{"compound": "Ti(OMe)4 adsorbed on amorphous SiO2 with 4.1 OH per nm²", "system": "coverage 0.69 per nm², intact", "method": "r2SCAN+rVV10", "remark": "one small patch, and a learned potential made the glass; the surface is metastable, as it has a lower form", "shortest Ti_ads–O_surf bond distance [Å]": 2.02, "shortest O_ads–Si_surf bond distance [Å]": 1.71, "largest adsorption-induced change in Ti-O bond length [Å]": 0.315, "largest adsorption-induced change in C-O bond length [Å]": 0.038}